First-principles data

Compound & Space group & Case & experimental value & Theory & Result \\
\hline
calcium tin telluride CaSn$_{3}$Te$_{4}$ & R3m, #160 & - & - & r2SCAN+rVV10 & density 5.88 g/cm³; energy above competing phases 7 meV/atom; cohesive energy 3.52 eV/atom \\
BeO & P63mc & - & BeO (wurtzite, P63mc): bulk modulus 224.4 GPa (298 K, adiabatic, Hill average from single-crystal constants, ultrasonic pulse) & r2SCAN & bulk modulus 225 GPa \\
CuAuInAlTe$_{4}$ & I$\bar{4}$, #82 & temperature: 600, bands: hse06, carriers: electrons, doping: 19 & - & AMSET without the carriers' screening of phonons (r2SCAN's bands fitted to HSE06's, with spin-orbit coupling) & rate at which polar phonons scatter electrons in the pure crystal at 600 K 31.4 per ps; Seebeck coefficient with 10¹⁹ electrons per cm³ at 600 K by AMSET -177 μV/K \\
intermetallic Ba$_{3}$Bi$_{2}$ & Pnma, #62 & temperature: 300, bands: hse06, carriers: holes, doping: 19 & - & perturbation theory (r2SCAN) & electronic permittivity, as AMSET was given it 10.1 \\